{"compound": "bilayer of MoSiGeN4 (N-Si-N-Mo-N-Ge-N from the bottom) on MoSiGeN4 (N-Ge-N-Mo-N-Si-N from the bottom) sliding from AbBcBbA BaAcAaB to AbBcBbA CbBaBbC stacking", "system": "stacking sequence read from the bottom up, capital letters denote anions", "method": "rev-vdW-DF2", "remark": "not checked against measurements", "in-plane lattice constant held at the single-layer value [Å]": 2.955, "peak interlayer shear stress (out of AbBcBbA BaAcAaB stacking) [MPa]": 1292}
{"compound": "pair of identically oriented GaS monolayers undergoing interlayer slip from AbbA BccB to AbbA CaaC stacking", "system": "compressed along the stacking direction at 8 GPa, stacking written bottom first, anions in caps", "method": "rev-vdW-DF2", "remark": "not checked against measurements", "in-plane lattice constant held at the single-layer value [Å]": 3.600, "change in the electrostatic potential offset (upper vacuum plateau minus lower) [mV]": 88.4, "switchable 2D polarization (half the absolute change in out-of-plane dipole moment per unit area) [pC/m]": 0.391, "τ_max for interlayer sliding [MPa]": 1576, "single-layer 2D elastic constant C11 [N/m]": 85.2, "single-layer 2D elastic constant C12 [N/m]": 19.5}
{"compound": "6L WSe2 stack with AbA BcB AbA CaC AbA BcB stacking", "system": "stacking sequence read from the bottom up, capital letters denote anions", "method": "rev-vdW-DF2", "remark": "not checked against measurements", "in-plane lattice constant held at the single-layer value [Å]": 3.299, "electrostatic potential step Δφ across the slab (vacuum above minus below) [mV]": -53.6, "out-of-plane 2D polarization (positive upward) [pC/m]": -0.475}
{"compound": "SnSSe (Se-Sn-S from the bottom) on HfSe2 bilayer sliding from AbC AcB to AbC BaC stacking", "system": "stacking notation starts at the bottom, capitals mark anions, common in-plane lattice imposed on the layers", "method": "rev-vdW-DF2", "remark": "not checked against measurements", "lattice parameter a [Å]": 3.746, "change in the electrostatic potential offset (upper vacuum plateau minus lower) [mV]": -111.8, "switchable 2D polarization (half the absolute change in out-of-plane dipole moment per unit area) [pC/m]": 0.495}
{"compound": "α-In2Se3-structured GaInSSe2 monolayer ordered Se-Ga-S-In-Se from its bottom face", "system": "relaxed from a polar start, tetrahedral metal below and octahedral metal above", "method": "r²SCAN", "remark": "not checked against measurements", "lattice parameter a [Å]": 3.895, "thickness measured from the bottom atomic plane to the top atomic plane [Å]": 6.27, "height of the central anion above the average metal height [Å]": 0.286, "out-of-plane 2D polarization (positive upward) [pC/m]": -13.38, "electrostatic potential jump across the slab, top minus bottom vacuum [V]": -1.511}